Calculated properties

| crystal | system | functional | remark | result |
|---|---|---|---|---|
| wurtzite AlN with 8.33% Gd on the cation sublattice | zero pressure, single Al₄₄Gd₄N₄₈ SQS realization, uniform (no nucleation or domain walls) switching through the layered hexagonal structure | HSE06 on r2SCAN+rVV10 geometries | 4f levels left out | calculated electronic band gap (at the transition state) 3.85 eV |
| perovskite SrTiO₃ with 2 N substituting for O and 1 O vacancy per 4 formula units | lowest-energy config. found, stress σ = 0, s.g. P1 | DD-PBE0 on r2SCAN+rVV10 geometries | not checked against measurements | calculated electronic band gap 2.91 eV |